Nb3Pd [Cmmm, No. 65]
functional: r2SCAN
average Fermi velocity: 4.744 10⁵ m/s
direction-averaged Drude plasma frequency: 6.049 eV
orientation-averaged ρλ product: 7.961 10⁻¹⁶ Ω m²
E − E(Pm-3n): -10.95 meV atom⁻¹

SrCu2 [P6/mmm, No. 191]
functional: LDA
atomic volume: 20.3 Å³ per atom

In2AlSb3 [P3m1]
functional: r2SCAN
crystal density: 5.186 g cm⁻³
mean NN distance: 2.750 Å
a-axis length: 4.546 Å
cell length c: 22.25 Å
mean distance between the aluminum site and the 4 closest atoms: 2.725 Å

TiNbNi2Zn2 [P-3m1]
functional: r²SCAN+rVV10
E_f: -0.29 eV atom⁻¹

MgSc2In [P4/mmm, No. 123]
functional: PBEsol
E_f: -0.33 eV atom⁻¹

Na2LiPb [F-43m]
functional: PBEsol
E_f: -0.17 eV atom⁻¹

Ga4AsN3 [P-43m, No. 215]
functional: LAK
theoretical band-gap energy: 0.00 eV

ordered MgSi0.75Ge0.25N2 [P1, No. 1]
functional: HSE06
theoretical lowest direct bandgap: 5.510 eV

Cs4MoWO4S4 [C2]
functional: PBEsol
E_f: -1.62 eV atom⁻¹

RbZn4P2As [P4/mmm]
functional: LDA
E_f: -0.27 eV atom⁻¹

WRuCoPt [Pmmm, No. 47]
functional: MS-B86bl
remark: doubtful: it includes the strain energy of another functional's geometry
E_f: -0.15 eV atom⁻¹

Ba3Sc4O9 [R-3m, No. 166]
functional: HSE06
E_f: -3.37 eV atom⁻¹